We ran PW91 on the hafnium titanium vanadium oxide HfTiV2O8 (space group Imm2, No. 44) and found that its calculated VBM–CBM gap is 0.00 eV.
When the calcium hafnium oxide CaHf2O5 (space group Cmcm, No. 63) is calculated with hybrid DFT (HSE06), the calculated VBM–CBM gap is 6.46 eV.